Calculations on an O_{C}-B_{C} pair in diamond (C) (charge 0, spin 1/2, about Cs symmetry, nucleus: C with 3 C at 1.48 Å, with the most spin) with DD-PBE0 on HSE06 geometries yield a ¹³C Fermi contact term a of 145 MHz, an axial component b of the carbon-13 hyperfine tensor (A∥ = a + 2b) of 78.4 MHz and an atomic spin population (Voronoi partitioning) of 0.664 electrons.
With DD-PBE0 on HSE06 geometries, we obtain for a N_{C}-Cl_{C} pair in 4H-SiC in P6₃mc (4H polytype, charge -1, spin 1/2, on the hexagonal site of C and the hexagonal site of C, about C1 symmetry, nucleus: C with 4 Si at 1.84 to 1.90 Å, 1.84 Å from the atom with the most spin) a ¹³C Fermi contact term a of 28.3 MHz, an axial component b of the carbon-13 hyperfine tensor (A∥ = a + 2b) of 1.87 MHz and an atomic spin population (Voronoi partitioning) of 0.032 electrons.